Simulation summary

We ran DFT-r2SCAN on the nitrogen–oxygen complex (NB–ON) in h-BN (at the measured lattice, charge -1, Cs symmetry, atom: the defect's O, with 2 B as neighbours) and found that its ω$_E$ (stiffest axis, all other atoms clamped) is 934 cm-1, its Einstein-oscillator wavenumber ν̃_E for one atom vibrating along its second-stiffest axis in an otherwise rigid lattice is 677 cm-1 and its single-atom vibrational frequency in the softest direction with all other atoms frozen is 365 cm-1.